tetragonal Ag$_{3}$ZnIn$_{2}$ (P4/mmm) / r2SCAN+SOC / electronic DOS in a window of about ±0.2 eV centered on the Fermi energy: 0.272 states/eV per atom
HfZrZnIn (I4/mmm), at 10 GPa / HSE06 / electronic DOS in a window of about ±0.2 eV centered on the Fermi energy: 0.580 states/eV per atom
rhombohedral Hf$_{5}$Si (R32) / r2SCAN / electronic DOS in a window of about ±0.2 eV centered on the Fermi energy: 0.582 states/eV per atom
hexagonal GaAl$_{5}$ (P$\bar{6}$m2) / r2SCAN / electronic DOS in a window of about ±0.2 eV centered on the Fermi energy: 0.348 states/eV per atom / orientationally averaged unscreened plasma frequency: 11.76 eV / ab-plane unscreened plasma frequency: 11.30 eV / unscreened plasma frequency along c: 12.61 eV / orientation-averaged ρλ product: 5.463 10⁻¹⁶ Ω m² / ρ$_{0λ}$ within the basal plane: 5.837 10⁻¹⁶ Ω m²
cubic MoCr$_{2}$Al (Fm$\bar{3}$m) / LDA / electronic DOS in a window of about ±0.2 eV centered on the Fermi energy: 0.741 states/eV per atom / average Fermi velocity: 2.000 10⁵ m/s / spin polarisation in the vicinity of the Fermi level: -6.29 % / highest spin moment of any atom: 1.450 μ_B
monoclinic MgRuPb$_{2}$O$_{6}$ (C2/m) / r2SCAN / electronic DOS in a window of about ±0.2 eV centered on the Fermi energy: 0.198 states/eV per atom / spin polarisation in the vicinity of the Fermi level: 91.82 % / highest spin moment of any atom: 1.329 μ_B
orthorhombic Hf$_{2}$Mo$_{2}$CN$_{2}$ (Imm2) / r2SCAN+SOC / electronic DOS in a window of about ±0.2 eV centered on the Fermi energy: 0.440 states/eV per atom
cubic Y$_{3}$InO (Pm$\bar{3}$m), lattice fixed to that of Y$_{3}$AlO / r2SCAN / electronic DOS in a window of about ±0.2 eV centered on the Fermi energy: 0.551 states/eV per atom
tetragonal Au$_{2}$PSe$_{4}$ (I$\bar{4}$2m) / LDA / electronic DOS in a window of about ±0.2 eV centered on the Fermi energy: 0.719 states/eV per atom
L12 NbIr$_{3}$ / LDA / electronic DOS in a window of about ±0.2 eV centered on the Fermi energy: 0.395 states/eV per atom / average Fermi velocity: 6.216 10⁵ m/s
rhombohedral In$_{2}$Au$_{3}$P$_{5}$ (R3m) / HSE06 / electronic DOS in a window of about ±0.2 eV centered on the Fermi energy: 0.443 states/eV per atom
rhombohedral Ba$_{2}$AgCu$_{2}$ (R$\bar{3}$m) / r2SCAN (remark: doubtful) / electronic DOS in a window of about ±0.2 eV centered on the Fermi energy: 0.620 states/eV per atom